{"formula": "amorphous Al2O3 network", "case": "one N2 molecule, lowest-energy interstitial site of one cell, centre 2.32 Å from the nearest pristine host atom, shortest contact with the host N···Al 2.14 Å", "xc": "rev-vdW-DF2 on r2SCAN+rVV10 geometries", "remark": "not checked against measurements; a learned potential made the glass; for the intact gas, which may also react with the glass", "solution energy (from the free gas, negative if bound) [eV]": 0.91}
{"formula": "zirconium", "sg": "P63/mmc", "case": "N_i defect, lowest-energy site, N coordinated by 6 Zr, N from NH3 with H2 released", "xc": "RPBE on rescaled r2SCAN geometries", "remark": "the same calculation in r2SCAN missed its lab check on heats of solution", "solution energy (without zero-point energy) [eV]": -2.52, "solution energy (with zero-point energy from r2SCAN) [eV]": -2.94}